DFT results

P63/mmc Mg(0001) on Imm2 Cu2GeTe3(101) was studied in r2SCAN+rVV10, where its work of separation equals 1.03 J/m², its shortest distance across equals 2.56 Å and its contact potential equals -0.725 eV.

Pb(111) on MgF2(101) (rutile structure) was studied in r2SCAN+rVV10 (remark: this method failed a lab check: a work of adhesion's change between two substrates), where its work of separation equals 0.300 J/m², its work of adhesion (at most twice the metal's surface energy) equals 0.299 J/m² and its contact angle equals 111 degrees.

Within r2SCAN+rVV10, Ni$_{3}$P(110) [I$\bar{4}$] deposited on TiO$_{2}$(100) [P4$_{2}$/mnm] (remark: this method failed a lab check: work of separation) is found to have a work of separation of 0.746 J/m².

the KBr(110) [Fm-3m]/BaNiO₃(11-20) [P6₃/mmc] interface was studied in r2SCAN+rVV10, where its work of separation equals 0.670 J/m², its shortest distance across equals 2.50 Å and its interface dipole equals -0.0685 eV.

Zn$_{2}$PN$_{3}$(100) [Cmc2$_{1}$] deposited on Si$_{2}$N$_{2}$O(100) [Cmc2$_{1}$], lattice match 2 was studied in r2SCAN+rVV10, where its work of separation equals 1.22 J/m², its shortest distance across equals 1.82 Å and its interface dipole equals -0.825 eV.

Ag(100) [Fm$\bar{3}$m] deposited on TaN(100) [Fm$\bar{3}$m], lattice match 2 was studied in r2SCAN+rVV10, where its work of separation equals 1.72 J/m², its shortest distance across equals 2.45 Å and its contact potential equals 1.24 eV.

WTe$_{2}$(001) [Pmn2$_{1}$] deposited on CdSe(110) [F$\bar{4}$3m] was studied in r2SCAN+rVV10 (remark: this method failed a lab check: work of separation), where its work of separation equals 0.231 J/m².

CdAs$_{2}$O$_{6}$(10$\bar{1}$2) [P$\bar{3}$1m] deposited on Rb$_{2}$TeCl$_{6}$(100) [Fm$\bar{3}$m], lattice match 2 was studied in r2SCAN+rVV10, where its work of separation equals 0.321 J/m², its shortest distance across equals 2.45 Å and its interface dipole equals 0.861 eV.

Within r2SCAN+rVV10, Fm-3m YP(100) on I4/mmm KAgO(110) (remark: this method failed a lab check: work of separation) is found to have a work of separation of 0.708 J/m².

Within r2SCAN+rVV10, R-3 Ba2BiSbO6(10-14) on I-42d CuInS2(101) is found to have a work of separation of 1.05 J/m², a shortest distance across of 2.09 Å and an interface dipole of -1.26 eV.

Within r2SCAN+rVV10, YGe(001) [Cmcm] deposited on Ge$_{2}$As$_{2}$Te$_{5}$(0001) [P$\bar{3}$m1] (remark: this method failed a lab check: work of separation) is found to have a work of separation of 0.914 J/m².

Fm-3m Xe(110) on C2/m As2Te3(201) was studied in r2SCAN+rVV10, where its work of separation equals 0.119 J/m², its shortest distance across equals 3.90 Å and its interface dipole equals -0.127 eV.

Within r2SCAN+rVV10, TiN(001) on LaScO3(001) (orthorhombic perovskite structure) (remark: this method failed a lab check: a work of adhesion's change between two substrates) is found to have a work of separation of 1.14 J/m², a work of adhesion (at most twice the metal's surface energy) of 1.14 J/m² and a contact angle of 111 degrees.

Within r2SCAN+rVV10, the LiCoO₂(0001) [R-3m]/LiNbO₂(0001) [P6₃/mmc] interface is found to have a work of separation of 2.64 J/m², a shortest distance across of 2.10 Å and an interface dipole of -0.156 eV.

I4/mmm WSi2(001) on Fm-3m TaC(100), fit 2 was studied in r2SCAN+rVV10, where its work of separation equals 2.07 J/m², its shortest distance across equals 2.06 Å and its contact potential equals 1.05 eV.

I4/mcm Ba3SiO5(001) on P21/c La2SiO5(100) was studied in r2SCAN+rVV10, where its work of separation equals 1.02 J/m², its shortest distance across equals 2.20 Å and its interface dipole equals -0.887 eV.